First-principles data

According to HISS, the Si–Sb complex (Si(i)–Sb(Si)) in diamond cubic Si (total magnetization (μB): 1 for q = +2, 0 for q = +1) (remark: it has rearranged away from the named sites; the pair isn't bound at some charges; this method missed its lab check) has a transition level ε(2+/+) measured from the VBM of 0.49 eV and a transition level ε(2+/+) measured down from the CBM of 0.92 eV.
At the rev-vdW-DF2 level, F* on Si/Ti-terminated TiSi(210) (axes b < c < a, the most weakly bound atom of an adsorbed layer of 10.3 F atoms/nm² (10 per cell), with the others left on the surface, most stable site) (remark: metastable, as a structure with a displaced host atom lies lower) shows a lowest of the three vibrational frequencies of F (host atoms fixed) of 168 cm^-1, a middle of three vibrational eigenfrequencies with only the F atom free to move of 238 cm^-1 and a F local vibrational mode (LVM) frequency, highest of three, host frozen of 395 cm^-1.
According to PBEsol, the Ta_n cluster (n = 5) on silylated α-cristobalite SiO2(101) (OSiMe3 coverage 2.4 nm⁻², OH coverage 2.4 nm⁻²) (most stable configuration found, no reaction with the surface) (remark: the same calculation in r2SCAN+rVV10 missed its lab check; may include a change of the surface itself; an atom lies within the surface; rests on an intact structure that is metastable against reacting with the surface) has an E_form per atom (vs. bulk metal) of 3.32 eV and a cohesive energy per atom of the adsorbed cluster, including its bonding to the surface, vs. free atoms (positive = bound) of 5.61 eV.
At the r2SCAN ΔSCF on r2SCAN+rVV10 geometries level, an O atom (in C11H19O2Ti; bonded to C and Ti) of the adsorbed product of the step O-Ti(C5Me5)(OMe)2* + H2O → O-Ti(C5Me5)(OH)(OMe)* + MeOH (earlier: Ti(C5Me5)(OMe)3 binds at O-H and loses OMe as MeOH) on hydroxylated anatase TiO2(001) surface (4.7 terminal OH/nm²) (coverage 0.78 × 10¹⁴ cm⁻²) (remark: not checked against measurements; the real surface's full reconstruction is left out; the product may have lower forms) shows a core-level O 1s binding-energy shift (relative to O bonded to C and Ti in gaseous Ti(C5Me5)(OMe)3) of 0.71 eV, an initial-state part of the O 1s shift (relative to O bonded to C and Ti in gaseous Ti(C5Me5)(OMe)3) of 1.89 eV and a final-state (screening) part of the O 1s shift (relative to O bonded to C and Ti in gaseous Ti(C5Me5)(OMe)3) of -1.18 eV.
At the harmonic transition-state theory on rev-vdW-DF2 level, the reaction CH3CH(CH3)OH* → CH3CH(CH3)O* + H* on Mo(110) precovered with 1.8 CH2CHCHCH2 per nm² (1.12 nm² cell) (remark: this method missed its lab check on clean surfaces' barriers; the layer has a lower arrangement that the search missed; may be too fast, as any rise to the separated fragments isn't counted) shows a log10 of the forward rate coefficient in s⁻¹ at 200 °C of 11.6, a log10 of the forward rate coefficient in s⁻¹ at 300 °C of 11.8 and a log10 of the forward rate coefficient in s⁻¹ at 400 °C of 12.0.
According to HSE06, the Ti–Li complex (Ti(Ga)–Li(Ga)) in monoclinic Ga2O3 (charge 0, spin 1/2, on the Ga site with 4 O at a mean 1.84 Å and the Ga site with 6 O at a mean 2.00 Å, about C1 symmetry, nucleus: Ga with 6 O at 1.92 to 2.08 Å, 2.01 Å from the atom with the most spin) (remark: the isotropic part lacks core polarization) has a principal value of A(⁶⁹Ga) closest to zero of -56.1 MHz, a ⁶⁹Ga A-tensor eigenvalue of intermediate magnitude of -56.8 MHz and a largest-magnitude principal value of the ⁶⁹Ga hyperfine tensor of -57.7 MHz.
According to HSE06//r2SCAN+rVV10, the initially bare InP(110) surface at HCl coverage of 8.2 nm⁻² (1.47 nm^2 surface supercell) (remark: a rebuilt layer, which a real surface needn't reach; r2SCAN+rVV10 missed its lab check on level shifts) has a highest occupied energy level in the top half of the slab with respect to vacuum of -6.22 eV and an E_CBM − E_vac for the slab's top half of -3.91 eV.
At the r2SCAN with HSE06 band edges level, the Li interstitial in rhombohedral YOF [R-3m] (μi = μi(pure element) for every species) (remark: a lower state may be missing; not checked against measurements) shows a formation energy with the Fermi level at midgap of -0.50 eV and a favoured charge state with the Fermi energy at the middle of the band gap of 1 e.
According to PBEsol, the band of the bend of SiH bonded to Hf and two O (mixed with the antisymmetric Hf-O stretch of O bonded to three Hf and Si; wag of H bonded to Hf and Si; one mode per cell) at the reacting site after the step O-H* + SiH3(NSi2H6) → O-SiH3* + disilazane on hydroxyl-terminated monoclinic HfO2(-111) with 2.3 terminal and 2.3 bridged OH per nm² (supercell cross-section 1.3 nm²) (remark: such values missed their lab check in r2SCAN+rVV10; the product may have lower forms; less sure, as it couples to atoms that were held) has a harmonic frequency ω of 649 cm^-1.
At the harmonic transition-state theory on RPBE//rev-vdW-DF2 level, Al(CH3)3* → Al(CH3)2* + CH3* over NiAl(110) terminated by Al and Ni, cyclopentadienyl precoverage 3.7 nm⁻² (cell cross-section 1.64 nm^2) (remark: an adsorbed state may be short-lived; the barrier may be too high, as the path starts above the reactants' lowest state; the saddle has no imaginary mode on a rigid slab; the saddle is mainly another motion than the bond's breaking) shows a 300 °C reverse rate constant per site at unit coverages, log10(k/s⁻¹) of 3.8.
According to PBEsol on HSE06 geometries, a Co substitutional on Hf in hafnon (HfSiO4) (charge -3, spin 1, about C2v symmetry, nucleus: Co with 6 O at 2.15 to 2.28 Å, part of the defect and with the most spin) (remark: not checked against measurements) has a quadrupolar coupling constant CQ of ⁵⁹Co of -40.5 MHz.
At the r2SCAN on r2SCAN+rVV10 geometries level, a surface Ir atom (bonded to 9 Ir, and to O and C of the adsorbate; 1.3 Å below the adsorbate-free surface's top heavy atom) beside reacted Cr(CO)6 (split into C4CrO4 (on Ir), CO2 (with O from the slab, with no bond to the surface) and CO (on Ir)) on Ir(111), with a quarter layer of O in fcc hollows (2×2) (coverage 0.98 per nm²) (remark: other products may be lower) shows a Bader charge on Ir in the ground state of 0.14 e and a Bader charge on Ir in the core-hole state, including the charge of the hole of -0.03 e.